Simulation summary

trigonal Ge$_3$Si$_2$C (space group P3m1), neutral oxygen interstitial defect, 24-atom host supercell
functional: optB88-vdW
density of states within about 0.4 eV of the Fermi energy: 0.090 states/eV per atom

trigonal NiTeSe (space group P3m1), chlorine on the tellurium site, 1/9 substitution
functional: r2SCAN
density of states within about 0.4 eV of the Fermi energy: 0.458 states/eV per atom

orthorhombic Si$_3$C$_2$Ge (space group Imm2), nitrogen on the carbon site, doped with 10% nitrogen
functional: r2SCAN+rVV10
density of states within about 0.4 eV of the Fermi energy: 0.085 states/eV per atom

NiAs-type ZrTe, (11$\bar{2}$0) slab, thickness t = 3.7 Å
functional: PBE
density of states within about 0.4 eV of the Fermi energy: 1.236 states/eV per atom

211 MAX phase Zr$_2$AlC, sulfur on the carbon site, 1/8 substitution
functional: vdW-DF-cx
density of states within about 0.4 eV of the Fermi energy: 0.423 states/eV per atom

orthorhombic SnSi$_3$C$_2$Ge$_2$ (space group Pmm2), antimony on the germanium site (2-fold site), (001) biaxial strain ε$_∥$ = +3% (ordered-cell indexing), 1 of 8 sublattice sites
functional: LDA
density of states within about 0.4 eV of the Fermi energy: 0.227 states/eV per atom

monoclinic Ta$_3$WGe$_4$Si$_4$ (space group Cm)
functional: r2SCAN
density of states within about 0.4 eV of the Fermi energy: 0.235 states/eV per atom
mixing energy relative to WGeSi and TaGeSi in the Cm structure: -13.14 meV per atom

hexagonal CuS, bromine on the sulfur site (4-fold site), doped with 16.7% bromine
functional: WC
remark: doubtful
density of states within about 0.4 eV of the Fermi energy: 0.568 states/eV per atom

monoclinic HfZrTi$_2$Ge$_2$Si$_6$ (space group C2)
functional: LAK
density of states within about 0.4 eV of the Fermi energy: 0.322 states/eV per atom

Hf4C3N (space group Pm-3m)
functional: LDA
density of states within about 0.4 eV of the Fermi energy: 0.176 states/eV per atom
mixing energy relative to HfN and HfC in the Fm$\bar{3}$m structure: -53.16 meV per atom

hexagonal TaMoS$_2$Se$_2$ (space group P$\bar{6}$m2), -3% biaxial strain in the (0001) plane, indexed on the ordered cell
functional: r2SCAN+rVV10
remark: doubtful
density of states within about 0.4 eV of the Fermi energy: 0.407 states/eV per atom

cubic Co$_3$Au (space group Pm$\bar{3}$m), neutral missing gold atom, 32-atom host supercell
functional: PBEsol
density of states within about 0.4 eV of the Fermi energy: 1.158 states/eV per atom
spin polarisation in the vicinity of the Fermi level: -75.84 %
largest on-site spin moment: 1.869 μB

orthorhombic Ti$_2$TaNi$_6$Pt$_3$ (space group Pmm2), copper on the nickel site (site 6 of 6), doped with 8.33% copper
functional: r2SCAN
density of states within about 0.4 eV of the Fermi energy: 0.681 states/eV per atom

C49-TiSi$_2$, neutral missing titanium atom, 30-atom host supercell
functional: LAK
density of states within about 0.4 eV of the Fermi energy: 0.253 states/eV per atom

monoclinic PdPtTe$_2$ (space group P2$_1$/m)
functional: PBEsol
density of states within about 0.4 eV of the Fermi energy: 0.486 states/eV per atom

CsCl-type LiHg (space group Pm$\bar{3}$m), zirconium on the lithium site, 1/16 substitution
functional: revTPSS
density of states within about 0.4 eV of the Fermi energy: 0.390 states/eV per atom

orthorhombic CrSb$_2$ (space group Pnnm), tin on the antimony site, 1/16 substitution
functional: SCAN
remark: not the ground state
density of states within about 0.4 eV of the Fermi energy: 0.275 states/eV per atom
spin polarisation in the vicinity of the Fermi level: -3.51 %
total spin moment per cell: 25.34 μB
largest on-site spin moment: 3.372 μB

trigonal GaInSb$_2$ (space group P3m1)
functional: rSCAN
density of states within about 0.4 eV of the Fermi energy: 0.029 states/eV per atom

MoWGe2Si2 (space group I41md)
functional: AM05
density of states within about 0.4 eV of the Fermi energy: 0.180 states/eV per atom

2H-NbSe2 (space group P63/mmc), neutral Se interstitial, 24-atom cell
functional: GFN1-xTB (tight binding)
remark: doubtful: it relaxed to a cell whose proportions differ from the given one's by over 8%
density of states within about 0.4 eV of the Fermi energy: 0.725 states/eV per atom

Mg3Au (space group P63/mmc), Cd substituting for Mg (11-fold site), under -0.8% of biaxial strain in the (0001) plane, 1 in 24
functional: PBE
density of states within about 0.4 eV of the Fermi energy: 0.299 states/eV per atom

orthorhombic CaPd$_2$Si$_2$ (space group Fmmm)
functional: PBE
density of states within about 0.4 eV of the Fermi energy: 0.510 states/eV per atom

hexagonal TaWSe$_4$ (space group P$\bar{6}$m2)
functional: LDA
density of states within about 0.4 eV of the Fermi energy: 0.366 states/eV per atom

trigonal SnGe$_2$ (space group P3m1), neutral missing germanium atom (next to 4 Ge), 24-atom host supercell
functional: LDA
density of states within about 0.4 eV of the Fermi energy: 0.265 states/eV per atom

orthorhombic Rh$_2$CdPb$_3$ (space group Fmm2)
functional: LDA
density of states within about 0.4 eV of the Fermi energy: 0.503 states/eV per atom

NbWTe4 (space group P-6m2), neutral W-on-Te antisite (next to 3 Nb), 24-atom cell
functional: rev-vdW-DF2
density of states within about 0.4 eV of the Fermi energy: 0.274 states/eV per atom

trigonal Si$_2$GeSn (space group P3m1), bismuth on the germanium site, 1/9 substitution
functional: LDA
density of states within about 0.4 eV of the Fermi energy: 0.198 states/eV per atom

trigonal LaYPd$_5$Zn$_5$ (space group P3m1), indium on the zinc site (site 3 of 3), 1/15 substitution
functional: PBE
density of states within about 0.4 eV of the Fermi energy: 0.426 states/eV per atom

tetragonal TaNbRu$_2$ (space group P4/mmm), tungsten on the tantalum site, 1/8 substitution
functional: PBEsol
density of states within about 0.4 eV of the Fermi energy: 0.858 states/eV per atom

orthorhombic CdB$_4$Sn (space group Pmmm), arsenic on the tin site, doped with 12.5% arsenic
functional: rev-vdW-DF2
density of states within about 0.4 eV of the Fermi energy: 0.275 states/eV per atom

cubic LuGa$_3$ (space group Pm$\bar{3}$m), tantalum on the lutetium site, doped with 25% tantalum
functional: PW91
remark: doubtful: the k-mesh, or the interpolation on it, may be too coarse
density of states within about 0.4 eV of the Fermi energy: 0.335 states/eV per atom

L12 Pd$_3$Pt (space group Pm$\bar{3}$m)
functional: PBE
remark: doubtful
density of states within about 0.4 eV of the Fermi energy: 1.611 states/eV per atom